Simulation summary

According to DFT-r2SCAN, Rb2SnTeO6 (R3) (on the lattice of K2SnTeO6) has a static permittivity of 6.7.

According to DFT-PBEsol, CaClNSr (P63mc) has a static permittivity of 14.6.